Simulation summary

According to r2SCAN+U and HSE06, InCrB₂O₆ in R3̄ has an ε_inf of 3.66, a phonon contribution to the static permittivity of 4.88, an index of refraction of 1.91, a birefringence δ of 0.115, an electronic zero-frequency reflectivity R(0) of 0.098 and an electronic dipole polarizability of 10.7 Å³ per formula unit.
According to r2SCAN+U and HSE06, orthorhombic holmium orthoferrite has an ε_inf of 4.97, a phonon contribution to the static permittivity of 18.5, an index of refraction of 2.23, a birefringence δ of 0.055, an electronic zero-frequency reflectivity R(0) of 0.145 and an electronic dipole polarizability of 7.57 Å³ per formula unit. When it is measured, the size of the birefringence is 0.042 (orthorhombic perovskite, at 633 nm).
At the PBEsol level, gadolinium aluminate perovskite in Pnma shows an ε_inf of 4.57, a phonon contribution to the static permittivity of 15.3, an index of refraction of 2.14, a birefringence δ of 0.034, an electronic zero-frequency reflectivity R(0) of 0.131 and an electronic dipole polarizability of 6.68 Å³ per formula unit.
At the HSE06 level, Mg₂Ba₂B₂TeO₁₀ in Cmce shows an ε_inf of 3.15, an index of refraction of 1.77, a birefringence δ of 0.046, an electronic zero-frequency reflectivity R(0) of 0.078 and an electronic dipole polarizability of 20.8 Å³ per formula unit.
According to HSE06, Al₄Sb₃As in P4̄3m has an ε_inf of 9.63, an index of refraction of 3.10, a birefringence δ of 0.000, an electronic zero-frequency reflectivity R(0) of 0.263 and an electronic dipole polarizability of 38.9 Å³ per formula unit.
At the HSE06 level, Rb₆Si₂O₇ in P2₁/c shows an ε_inf of 2.52, an index of refraction of 1.59, a birefringence δ of 0.006, an electronic zero-frequency reflectivity R(0) of 0.051 and an electronic dipole polarizability of 23.0 Å³ per formula unit.
According to r2SCAN and r2SCAN+rVV10, silver hexafluorophosphate (AgPF₆) in R3̄m (remark: has imaginary modes) has an ε_inf of 2.24, an index of refraction of 1.50, a birefringence δ of 0.025, an electronic zero-frequency reflectivity R(0) of 0.040, an electronic dipole polarizability of 6.40 Å³ per formula unit and a frequency of the highest polar LO mode of 911 cm⁻¹.
At the HSE06 level, YSnF7 in P21 shows an ε_inf of 2.09, an index of refraction of 1.45, a birefringence δ of 0.010, an electronic zero-frequency reflectivity R(0) of 0.033 and an electronic dipole polarizability of 8.55 Å³ per formula unit.
At the r2SCAN level, AsSO₅ in P1̄ (remark: has imaginary modes) shows an ε_inf of 3.99, an index of refraction of 2.00, a birefringence δ of 0.341, an electronic zero-frequency reflectivity R(0) of 0.111, an electronic dipole polarizability of 10.2 Å³ per formula unit and a frequency of the highest polar LO mode of 1256 cm⁻¹.
According to r2SCAN, CsAlMo2O8 in P-3m1 (remark: has imaginary modes) has an ε_inf of 2.81, an index of refraction of 1.68, a birefringence δ of 0.034, an electronic zero-frequency reflectivity R(0) of 0.064, an electronic dipole polarizability of 19.5 Å³ per formula unit and a frequency of the highest polar LO mode of 1007 cm⁻¹.
According to r2SCAN and r2SCAN+rVV10, C₅H₄O₄ in Cmcm has an ε_inf of 2.46, a phonon contribution to the static permittivity of 0.70, an index of refraction of 1.57, a birefringence δ of 0.210, an electronic zero-frequency reflectivity R(0) of 0.049 and an electronic dipole polarizability of 9.95 Å³ per formula unit.
At the HSE06 level, V₃ScO₉ in C2/c shows an ε_inf of 3.46, an index of refraction of 1.86, a birefringence δ of 0.032, an electronic zero-frequency reflectivity R(0) of 0.091 and an electronic dipole polarizability of 23.0 Å³ per formula unit.
According to r2SCAN, Sc2AlF9 in P-3m1 has an ε_inf of 2.05, a phonon contribution to the static permittivity of 4.32, an index of refraction of 1.43, a birefringence δ of 0.001, an electronic zero-frequency reflectivity R(0) of 0.031 and an electronic dipole polarizability of 10.8 Å³ per formula unit.
According to HSE06, V₉S₈ in P1 has an ε_inf of 15.8, an index of refraction of 3.98, a birefringence δ of 1.840, an electronic zero-frequency reflectivity R(0) of 0.358 and an electronic dipole polarizability of 55.7 Å³ per formula unit.
According to HSE06, Nb₃CuO₈ in P2₁/c has an ε_inf of 6.33, an index of refraction of 2.52, a birefringence δ of 0.186, an electronic zero-frequency reflectivity R(0) of 0.186 and an electronic dipole polarizability of 21.2 Å³ per formula unit.
According to r2SCAN+U and HSE06, VHfSr₂O₆ in C2/m has an ε_inf of 4.63, a phonon contribution to the static permittivity of 42.6, an index of refraction of 2.15, a birefringence δ of 0.067, an electronic zero-frequency reflectivity R(0) of 0.133 and an electronic dipole polarizability of 16.4 Å³ per formula unit.